Computed values

a mean-field microkinetic model on RPBE//rev-vdW-DF2 (worse than guessing on published processes) predicts that Ru thermal ALD on Ru(10-11) with Ru(TMM)(CO)₃ as precursor and O₂ then H₂ as co-reactants (doses: 10 Pa for 2 s then 100 Pa for 10 s then 100 Pa for 10 s, with 5 s purges, tmm: trimethylenemethane) (remark: this model missed its lab check; the model has no sink for the precursor's carbon, so any that stays limits growth; saturation is unsure, as dense layers rebuild the surface; self-limited growth) has a net Ru atom uptake per ALD cycle at 100 °C of 1.7 atoms/nm², a net Ru atom uptake per ALD cycle at 200 °C of 2.6 atoms/nm², a net Ru atom uptake per ALD cycle at 300 °C of 2.0 atoms/nm² and a net Ru atom uptake per ALD cycle at 400 °C of 1.1 atoms/nm².
HSE06 predicts that interstitial H at the interface between SiO₂ and Si₀.₇₅Ge₀.₂₅(110) strained to the Si lattice (4.3 Å into the amorphous SiO2 from interface 1, bonded to 1 Si at charge +1, bonded to 1 Si at charge -1, Fermi level at the VBM of Si0.75Ge0.25, against H2 molecules) (remark: one site in one model; not checked against measurements) has a defect formation energy in charge state 0 of 2.33 eV.
r²SCAN on HSE06 geometries gives Fe on Ga's site next to Si on Ga's site in beta-Ga2O3 (C2/m) (charge +1, spin 5/2, on the Ga site with 4 O at a mean 1.84 Å and the Ga site with 6 O at a mean 2.00 Å, about Cs symmetry, nucleus: Fe with 6 O at 1.95 to 2.12 Å, part of the defect and with the most spin) (remark: transition-metal guests' couplings missed their lab check; the orbital term is left out, and may be large) a ⁵⁷Fe isotropic HFC constant of -16.6 MHz and an axial component T of the ⁵⁷Fe hyperfine tensor (A∥ = a_iso + 2T) of -0.08 MHz.
LAK on r²SCAN geometries predicts that an O atom (bonded to 3 In and 1 Ga; 3.08 Å from the defect) at interstitial H (charge -1; as H on metal; nearest metals In at 1.8 Å, Ga at 2.3 Å, Ga at 2.5 Å, In at 3.0 Å and In at 3.1 Å) in a-InGaO (In:Ga = 1:2) (remark: such values missed their lab check; a learned potential made the glass; usually not the lowest form at this charge) has a C_Q(¹⁷O) of 1.15 MHz.
r²SCAN predicts that a Ga atom (bonded to 4 O; 3.82 Å from the defect) at an O vacancy holding one H (charge +1; as H on metal; the missing O was bonded to 1 Ga and 3 Zn; nearest metals Zn at 1.9 Å, Ga at 2.0 Å, Zn at 2.0 Å, Zn at 2.4 Å and Zn at 3.1 Å) in a-GaZnO (Ga:Zn = 1:5) (remark: not checked against measurements; a learned potential made the glass; without the cell's charged background, about 0.2 eV higher per unit of positive charge; with the core hole its sign may differ) has an initial-state Ga 1s core-level shift (CLS) from the mean Ga binding energy in the defect-free film of 0.38 eV and an initial-state ΔBE(Ga 1s) vs. the same atom without the defect of -0.08 eV.
r²SCAN + one-dimensional multiphonon theory with HSE06 coupling predicts that a Ga substitutional on In adjacent to a missing In atom (GaIn–VIn) in bixbyite indium(III) oxide (Ia-3) (at In sites with 6 O neighbors (average 2.19 Å) and 6 O neighbors (average 2.19 Å), spin moment 2 μB in the +1 charge state and 1 μB in the 0 charge state) (remark: the same atoms are lower as another defect; other routes probably dominate; such values missed their lab check badly, and real capture can be far faster) has an electron capture cross section by direct multiphonon emission at 300 K for the defect in charge state +1 of 2.1e-18 cm².
TASK gives Ga vacancy near the pseudomorphic Al₀.₂₅Ga₀.₇₅N/GaN(0001) interface (4.2 Å deep on the Al₀.₂₅Ga₀.₇₅N side of interface 1 with Ga-polar (0001) GaN, 4 N neighbours) (remark: one site in one model; shallow levels aren't counted; the defect moves or rebonds away from this site) an energetically favoured charge state with EF at the top of the GaN valence band of 3 e and a stable charge q at the GaN conduction-band edge Fermi level position of -3 e.
optB88-vdW//rev-vdW-DF2 gives the reaction TiBr* → Ti* + Br* on Al-terminated Al₃Ti(110) precovered with 5.7 Al(CH₃) per nm² (simulation cell of 1.4 nm² in the surface plane) (remark: this method puts whole depositions too far uphill; the layer rearranges into a lower form than its reference; an adsorbed state may be short-lived; the layer has a lower arrangement that the search missed; the search may have missed a lower arrangement of the layer) a reaction energy with each species adsorbed separately of 0.55 eV.